Calculated properties

Task: estimate the r2SCAN result for RuAl2 (I4/mmm).
Answer: calculated density 6.256 g/cm^3, mean nearest-neighbour distance 2.584 Å, lattice parameter a 3.122 Å, lattice parameter c 8.445 Å and ⟨d_NN⟩ (Al site, 12-fold coordination) 2.742 Å
In experiments on RuAl2 (Fddd), the density is 6.206 g/cm³ (X-ray).